Simulation summary

## CuScSe4Zr (space group Imma), Ti atom occupying a Sc lattice site, on 1 of 4 sublattice sites
r²SCAN results
remark: doubtful: the moment doesn't fit the electron count, so bands are partly filled on this k-mesh
calculated gap between filled and empty levels: 0.000 eV

## SiTaTi (space group P4/nmm), (101)-oriented surface, 9.6 Å thin film
PBEsol results
calculated band gap: 0.00 eV

## TiVC (space group I-4m2), (100) surface, 8.2 Å film
r²SCAN results
work function: 3.73 eV

## Sr4AlGa5 (space group Amm2)
r²SCAN results
elastic Debye temperature: 279.8 K

## Ca5O6Zn (space group C2/m), In atom occupying a Ca lattice site (site 3 of 3), on 1 of 20 sublattice sites
r²SCAN results
lattice constant a: 5.781 Å
lattice constant b: 10.03 Å
lattice constant c: 5.761 Å
mean distance from the doped site to its 6 nearest neighbours: 2.375 Å
change in volume per atom: 0.505 %

## Ag6Mg5Y (space group P2/m)
r²SCAN+SOC results
density of states within about 0.4 eV of the Fermi level: 0.326 states/eV per atom

## HfMoSb4 (space group Cm), neutral Sb vacancy (next to 1 Hf, 2 Mo and 3 Sb), 48 atoms per supercell, pure elements as reference
HSE06 results
formation energy: 2.31 eV

## CoNi5 (space group P4/mmm)
EAM (force field) results
volume: 11.3 Å³ per atom

## Fe4NiPd4 (space group I4/mmm), (001)-oriented surface, 3.6 Å thin film
r²SCAN+rVV10 results
largest spin moment on one atom: 3.301 μB

## CsIrO4Rb2 (space group I-4m2), F atom occupying an O lattice site, on 1 of 16 sublattice sites
LDA results
remark: doubtful: it includes the strain energy of another functional's geometry
substitution energy: -1.79 eV

## LaPSY (space group R3m)
MACE-MPA-0 (machine-learned potential) results
bulk modulus: 80 GPa

## Cu2GeSeTe2 (space group Imm2)
PBEsol results
volume: 24.5 Å³ per atom

## Co2CuNb3 (space group P4/mmm)
HSE06 results
density of states within about 0.4 eV of the Fermi level: 0.721 states/eV per atom

## Nb2S8TaW (space group Imm2), neutral antisite Ta on the Nb sublattice, calculated in a cell of 24 atoms
TASK results
remark: doubtful: the cells may differ in a second way, such as a distortion that only some of them made, so their differences needn't come from the stated change
density of states within about 0.4 eV of the Fermi level: 0.445 states/eV per atom

## Fe5GaIr5Ni (space group P1)
HSE06 results
remark: not the ground state; doubtful: it includes the strain energy of another functional's geometry
formation energy: -0.20 eV per atom

## GaNOZn (space group Pmc2_1), (010)-oriented surface, 16.7 Å thin film
r²SCAN results
electron affinity: 4.52 eV

## AuRbS2 (space group P4/mbm), (101)-oriented surface, 14.5 Å thin film
PET-OMat-S (machine-learned potential) results
surface energy: 0.54 J/m²

## CuInMgTi (space group P4mm), (110)-oriented surface, 4.3 Å thin film
BEEF-vdW results
remark: doubtful: it includes the strain energy of another functional's geometry
surface energy: 1.03 J/m²

## Fe4Hf5Pd (space group P4/mmm), (101)-oriented surface, 9.1 Å thin film
r²SCAN results
remark: doubtful
work function: 4.05 eV

## AlCTaTi (space group P-6m2), vanadium atom occupying a Ti lattice site, on 1 of 8 sublattice sites
r²SCAN results
substitution energy: 0.71 eV

## AcLaRb2S4 (space group P2/m), Cl atom occupying a S lattice site (next to 2 Ac, 1 La and 3 Rb), on 1 of 16 sublattice sites
PBEsol results
substitution energy: 0.32 eV

## Cu2GeS3 (space group Imm2)
LDA results
density of states within about 0.4 eV of the Fermi level: 0.124 states/eV per atom

## Al3Fe4Si (space group P4/mmm), Pb atom occupying an Al lattice site (14-fold site), on 1 of 12 sublattice sites
r²SCAN results
density of states within about 0.4 eV of the Fermi level: 0.754 states/eV per atom
spin polarisation near the Fermi level: -38.87 %
net spin moment of the cell: 6.734 μB
largest spin moment on one atom: 1.061 μB

## CaHfO8V2 (space group I-4m2), (100)-oriented surface, 7.0 Å thin film
r²SCAN results
calculated smallest direct gap: 3.253 eV

## Ag4CdS4Se4Si2Zn (space group P1)
MACE-MPA-0 (machine-learned potential) results
bulk modulus: 49 GPa

## CoCu4Ni3 (space group P4mm), Li atom occupying a Cu lattice site (site 2 of 3), on 1 of 16 sublattice sites
r²SCAN results
density of states within about 0.4 eV of the Fermi level: 0.646 states/eV per atom
spin polarisation near the Fermi level: -53.41 %
net spin moment of the cell: 14.55 μB
largest spin moment on one atom: 1.991 μB

## Al2Cl8Ti (space group C2/c), neutral Al vacancy, 44 atoms per supercell, pure elements as reference
HSE06+D3(BJ) results
remark: doubtful: it includes the strain energy of another functional's geometry
formation energy: 2.02 eV

## Cd2SSe (space group Pm), Cu substituting for Cd (site 1 of 6), 1 in 12
PBEsol results
remark: doubtful
net spin moment of the cell: 0.489 μB
largest spin moment on one atom: 0.143 μB

## Cs2MgS4Sn (space group I-42m)
r²SCAN results
elastic constant C44: 9.79 GPa
Poisson's ratio (Hill average): 0.270
longitudinal speed of sound in a polycrystal: 3.366 km/s
transverse speed of sound in a polycrystal: 1.891 km/s
elastic Debye temperature: 201.1 K

## GaLaPd (space group P-6m2)
r²SCAN results
density of states within about 0.4 eV of the Fermi level: 0.721 states/eV per atom

## Al4Pt2TaTi (space group Pmm2), neutral Al vacancy (site 3 of 4), calculated in a cell of 32 atoms
r²SCAN results
density of states within about 0.4 eV of the Fermi level: 0.674 states/eV per atom

## Mo5Nb4W (space group P4/mmm), (110)-oriented surface, 9.0 Å thin film
vdW-DF3-opt2 results
work function: 4.67 eV